DFT results

## interstitial C at the coincidence interface of B20 CoSi(001) with O-terminated α-quartz SiO2(0001), 1 solute per 1.54 nm², 8:7 surface unit cell match, twist angle 0°, SiO2 strain 2.9% and 1.8%
r2SCAN meta-GGA results
remark: not checked against measurements; an idealized interface, with no sites tried inside the SiO2; the partner has distorted; may not be fully relaxed; the host has moments that may be an artifact; the interface was relaxed in a higher electronic state
interstitial segregation energy from bulk CoSi at the lowest-energy segregation site (negative if exothermic): -4.07 eV

## non-crystalline In2O3, In atom (bonded to 6 O; to 5 O without the defect; 3.91 Å from the defect) at interstitial H (charge -1; as a hydroxyl; nearest metals In at 2.2 Å, In at 2.4 Å, In at 2.5 Å, In at 3.0 Å and In at 3.4 Å)
LAK on r²SCAN geometries results
remark: such values missed their lab check, which had only other elements; a learned potential made the glass; it may ionize in a larger cell; metals trap two of the electrons, and in HSE06 such forms are almost never as stable as charge +1
¹¹⁵In NMR quadrupolar coupling parameter C_Q: 304 MHz

## SiHCH3 adsorbed on the Ni/Si-terminated NiSi(111) surface
optB88-vdW//rev-vdW-DF2 results
remark: the same calculation in rev-vdW-DF2 missed its lab check
reaction energy to form it from the gases CH4, SiH4 and H2: -0.55 eV

## gallium zinc oxide (amorphous, 1 Ga per 2 Zn), H that isn't a hydroxyl's at an O vacancy holding one H (charge 0; with one electron trapped on metals)
HSE06 on r²SCAN geometries results
remark: not checked against measurements; a learned potential made the glass; such forms are almost never the stable ones; some sites may ionize in a larger cell
mean ¹H Fermi contact hyperfine coupling across 10 sites: 17 MHz
lowest ¹H A_iso among 10 sites: 0.0 MHz
maximum isotropic hfc constant for ¹H (10 sites): 50 MHz
variability (1 SD) of the Fermi contact term of the ¹H hyperfine interaction across 10 sites: 18 MHz
isotropic ¹H hyperfine coupling (mean over the 3 sites where it's bonded to 1 Ga and 1 Zn): 16 MHz
isotropic ¹H hyperfine coupling (mean over the 3 sites where it's bonded to 2 Zn): 11 MHz